Simulation summary

According to r²SCAN, orthorhombic Ta₂O₅ [Pmmn] has an a-axis length of 3.836 Å, a lattice parameter b of 13.00 Å, a unit-cell parameter c of 3.876 Å and a theoretical density of 7.590 g/cm³. In experiments on Ta2O5 (phase not stated), the density is 8.2 g/cm³ (printed as specific gravity).

According to r²SCAN, Cr5P4I4 [P3m1] (+3% biaxial strain in the (0001) plane) has a density of states within about 0.4 eV of the Fermi energy of 0.247 states/eV per atom, a spin polarization around the Fermi energy of 72.61 % and a largest atomic spin magnetic moment of 3.211 μ_B.

At the PBEsol+D3 level, PbSi2C3 [P3m1] (at 6 GPa) (remark: doubtful: the gap is so narrow that the bands may be crossed or inverted) shows a calculated electronic band gap of 0.13 eV.

At the PBEsol level, Ag2GaAlS4 [I-4] (+1.6% biaxial strain in the (001) plane) shows a lowest optical-branch frequency at the BZ center (negative for an imaginary mode) of 34.92 cm-1.